Cs8Sm7YGe8Se32 in P1 was studied in HSEsol, where its density equals 5.11 g/cm³ and its energy above competing phases equals 0 meV/atom. In experiments on ThPb3 (Pm-3m), the density is 12.38 g/cm³ (L12, 298 K, X-ray powder diffraction). ThPb3 in Pm-3m was studied in r2SCAN, where its density equals 12.09 g/cm³, its energy above competing phases equals 0 meV/atom, its cohesive energy equals 3.92 eV/atom and its states at Fermi level equals 0.76 per eV per atom.